Task: estimate the r2SCAN with independent particles and G0W0's gap, at long wavelengths result for LiScGeS₄ [Pnma, No. 62] (gap: G0W0, wavelength: 589, thickness: 500).
Answer: static refractive index in the independent-particle approximation 2.29 and Δn(ω→0) in the IPA 0.161

Task: estimate the r2SCAN+U+rVV10 result for FeMoCl₆(21-30) [P-31m, No. 162].
Answer: γ_surf 0.1 J/m²

Q: What does r2SCAN+rVV10 give for HfZrSnO₅ [Cmc2₁, No. 36]?
A: The net magnetization is 0.0 μB/atom.

Q: What does r2SCAN give for the (110) surface of chalcopyrite BeSiN2 [I-42d]?
A: The γ_surf is 2.7 J/m².

Q: What does r2SCAN+rVV10 give for Nb₂SeS₂ [P6₃22, No. 182]?
A: The net magnetization is 0.0 μB/atom.

Task: estimate the HSE06 result for LiNbO3-type FeScO3 [R3c].
Answer: calculated direct band gap 4.11 eV, ρ_calc 4.57 g/cm^3 and energy above the convex hull of competing phases 31 meV per atom

Task: estimate the r2SCAN result for V₃CoNi₂Si₃(140) [Amm2, No. 38].
Answer: γ_surf 2.5 J/m²

Task: estimate the r2SCAN result for MnCu2 [C2/m].
Answer: ρ_calc 8.14 g/cm^3, cohesion energy 3.70 eV per atom and Fermi-level density of states 0.348 per eV per atom

Task: estimate the r2SCAN result for AlSi₃N₅ [R3m, No. 160].
Answer: ρ_calc 3.42 g/cm^3, energy above the convex hull of competing phases 173 meV per atom and cohesion energy 5.80 eV per atom

Task: estimate the r2SCAN result for CoNi6 [P-6m2].
Answer: formation energy per atom 0.2 eV per atom

Task: estimate the r2SCAN+rVV10 result for SmBe₂ScS₅ [Amm2, No. 38].
Answer: ρ_calc 3.76 g/cm^3, energy above the convex hull of competing phases 82 meV per atom and Fermi-level density of states 0.04 per eV per atom

Q: What does r2SCAN give for SrTiTeO₅ [C2/c, No. 15]?
A: The net magnetization is 0.0 μB/atom.

Task: estimate the r2SCAN result for LaMn2SiC [Cmcm].
Answer: G-modulus 73 GPa and modulus of elasticity in tension 173 GPa

Task: estimate the r2SCAN result for Lu₂ZnO₄ [Cmc2₁, No. 36].
Answer: net magnetization 0.0 μB/atom

Task: estimate the r2SCAN+U result for LaTi₃O₆ [Cc, No. 9].
Answer: ρ_calc 4.84 g/cm^3 and energy above the convex hull of competing phases 140 meV per atom

Q: What does r2SCAN give for Mn₂RhGe [I-4m2, No. 119]?
A: The maximum atomic magnetic moment μ_max is 3.70 μB, the saturation magnetic polarisation Js is 0.00 T, the unsigned degree of spin polarisation at EF is 0.00 % and the energy advantage of parallel spin alignment over the best alternative arrangement is -217 meV per magnetic atom.

Q: What does r2SCAN give for SrCdInBi₂ [R-3m, No. 166]?
A: The net magnetization is 0.0 μB/atom.

Task: estimate the r2SCAN result for Ba3V2O7 [P21/m].
Answer: V/N 15 Å3/atom

Task: estimate the r2SCAN result for Ca3Ni5 [P63/mmc].
Answer: B0 83 GPa

Q: What does r2SCAN give for Ni2Pd4CuAg [P4/mmm]?
A: The ρ_calc is 10.70 g/cm^3, the energy above the convex hull of competing phases is 25 meV per atom, the cohesion energy is 4.09 eV per atom and the Fermi-level density of states is 0.53 per eV per atom.

Task: estimate the r2SCAN result for chalcopyrite cadmium silicon phosphide.
Answer: V/N 21 Å3/atom

Q: What does r2SCAN give for Ba₃SnTe [Pnma, No. 62]?
A: The net magnetization is 0.0 μB/atom.

Q: What does r2SCAN give for ZnSiO2 [P-6m2]?
A: The V/N is 17 Å3/atom.

Task: estimate the r2SCAN+U+rVV10 result for FeSeF₇ [R3m, No. 160].
Answer: V/N 18 Å3/atom

Task: estimate the r2SCAN result for AcFe₂Ge₂ [C2/m, No. 12].
Answer: ρ_calc 8.17 g/cm^3, energy above the convex hull of competing phases 67 meV per atom, cohesion energy 4.50 eV per atom and Fermi-level density of states 0.46 per eV per atom

Task: estimate the r2SCAN result for SrMoSiO₆ [P-1, No. 2].
Answer: formation energy per atom -2.8 eV per atom

Q: What does r2SCAN give for Fe₅Ir₂Ga [P4/mmm, No. 123]?
A: The formation energy per atom is -0.1 eV per atom.

Q: What does r2SCAN+rVV10 give for La₄NiSb₅ [P-4m2, No. 115]?
A: The net magnetization is 0.0 μB/atom.

Task: estimate the r2SCAN+rVV10 result for Ag2Ge2RuS5 [P21/c].
Answer: net magnetization 0.0 μB/atom

Q: What does r2SCAN give for GaRuO3 [P2/c]?
A: The calculated direct band gap is 0.27 eV.

Q: What does r2SCAN+rVV10 give for SnO [P21/c]?
A: The net magnetization is 0.0 μB/atom.

Task: estimate the r2SCAN result for Ba₂PdHfO₆ [Fm-3m, No. 225].
Answer: V/N 14 Å3/atom